crystal & symmetry & case & method & remark & result \\
\hline
Ga4Te2SeS & P3m1 & - & SCAN & - & m_h* (harmonic average over directions) 0.222 m0 \\
monoclinic SiGeP2O & P21, No. 4 & - & r2SCAN meta-GGA & - & m_h* (harmonic average over directions) 0.761 m0 \\
trigonal Ge2Sc2Te5 & P-3m1, No. 164 & +1% uniaxial strain along [1-100] & optB86b-vdW & - & m_h* (harmonic average over directions) 0.701 m0 \\
orthorhombic Mg2ZnO3 & Immm, No. 71 & +4.5% biaxial strain in the (001) plane, other dimensions held & DFT (PBEsol) & doubtful & m_h* (harmonic average over directions) 2.916 m0 \\
monoclinic GaAl5P6 & Cm, No. 8 & - & DFT (PBEsol) & - & m_h* (harmonic average over directions) 0.318 m0 \\
trigonal AlBiO4 & P3221, No. 154 & on the lattice of AlSbO4 & DFT (PBEsol) & doubtful & m_h* (harmonic average over directions) 5.391 m0 \\
monoclinic HfSnGe4Si2O16 & C2/m, No. 12 & +4.5% shear strain between [001] and [010] & mBJ & - & m_h* (harmonic average over directions) 1.792 m0 \\
CdMnSe2 & Pm & +3% biaxial strain in the (100) plane & DFT-LDA & doubtful & m_h* (harmonic average over directions) 0.347 m0 \\
trigonal ordered Sc0.5Ga0.5N & P3m1, No. 156 & - & DFT-LDA & - & m_h* (harmonic average over directions) 0.701 m0 \\
Mo2SSe2Te & Cm & +2.4% uniaxial strain along [001] & PBE+D3(BJ) & - & m_h* (harmonic average over directions) 0.956 m0; elastic strain energy 5.765 meV per atom; uniaxial normal stress (compression negative) 3.864 GPa \\
orthorhombic PbBiFeTiO6 & Imm2, No. 44 & -1.5% biaxial strain in the (100) plane & DFT (PBEsol) & - & m_h* (harmonic average over directions) 1.843 m0; highest spin moment of any atom 3.858 Bohr magnetons; elastic strain energy 3.790 meV per atom; mean biaxial stress (tension positive) -2.816 GPa \\
cubic ordered Hf0.25Zr0.75S2 & P-43m, No. 215 & - & DFT (PBEsol) & doubtful & m_h* (harmonic average over directions) 0.662 m0 \\